Simulation summary

| Compound | System | Functional | Remark | Quadrupole coupling C_Q of ¹⁷O [MHz] |
|---|---|---|---|---|
| InGaZnO4 quenched into the amorphous state at 270 K ps⁻¹ | O atom (bonded to 3 In and 1 Zn; 3.86 Å from the defect) at interstitial H (charge +1; as a hydroxyl; nearest metals Zn at 2.4 Å, Zn at 2.5 Å, Ga at 2.6 Å, In at 2.8 Å and Zn at 2.8 Å) | LAK on r²SCAN geometries | such values missed their lab check; a learned potential made the glass; includes a lasting rearrangement of the glass | 2.16 |